[LDA] SrTiF6 (strontium hexafluorotitanate) in R-3m, (11-20) surface plane, 7.2 Å slab (remark: doubtful: it includes the strain energy of another functional's geometry): surface energy = 0.30 J/m²
[HSE06] CuGePS (11-20) surface in R3m, 7.5 Å slab (remark: doubtful: it includes the strain energy of another functional's geometry): surface energy = 0.61 J/m²
[PBEsol] SrLaCu2As2 (11-20) surface in P-3m1, 8.3 Å slab: surface energy = 1.17 J/m²
[HSE06] Zr4In2N in I41/amd, (101) surface, 8.7 Å film (remark: doubtful: it includes the strain energy of another functional's geometry): surface energy = 1.79 J/m²
[PBEsol] TaNi5 in Cmmm, (100) surface, 3.6 Å film: surface energy = 2.73 J/m²
[r2SCAN] K2CuO2 in I4/mmm, (100) surface, 7.7 Å film: surface energy = 0.45 J/m²
[r2SCAN] LaCuIn in P-62m, (10-10) surface, 12.9 Å film: surface energy = 1.12 J/m²
[PBEsol] MgRuGa2 (010) surface in P2_1/c, 3.7 Å slab: surface energy = 1.46 J/m²
[HSE06] HfTaNb (100) surface in I4mm, 6.7 Å slab (remark: doubtful: it includes the strain energy of another functional's geometry): surface energy = 2.20 J/m²
[r2SCAN] Li2Ba2ZrS5 (010) surface in C2/m, 4.0 Å slab: surface energy = 0.51 J/m²
[MACE-MPA-0 (machine-learned potential)] YGe3 (110) surface in Cmcm, 11.8 Å slab: surface energy = 1.06 J/m²
[SevenNet-l3i5 (machine-learned potential)] CaMgYZn (110) surface in F-43m, 10.4 Å slab: surface energy = 0.48 J/m²
[HSE06] Pt4PdZn5 in P4/mmm, (110) surface, 6.0 Å film (remark: doubtful: it includes the strain energy of another functional's geometry): surface energy = 1.59 J/m²
[r2SCAN+D3(BJ)-ATM] Y3CuZn2 (101) surface in P4/mmm, 13.2 Å slab: surface energy = 1.55 J/m²
[SCAN+rVV10] NiSbAs in Pmn21, (010) surface, 9.8 Å film (remark: doubtful: it includes the strain energy of another functional's geometry): surface energy = 1.30 J/m²
[r2SCAN] Mg2C in Fm-3m, (110) surface, 15.3 Å film: surface energy = 1.50 J/m²